Simulation summary

L10 NiPt (110) surface
functional: DFT-r2SCAN
surface energy: 1.60 J m-2

YPtAuZn (331) surface (F$\bar{4}$3m)
functional: r²SCAN+rVV10
surface energy: 1.19 J m-2

Mn2NbSb (I4/mmm), (001) surface
functional: DFT-r2SCAN
surface energy: 1.18 J m-2

beta-MnO$_{2}$ (110) surface
functional: r²SCAN+U
surface energy: 1.23 J m-2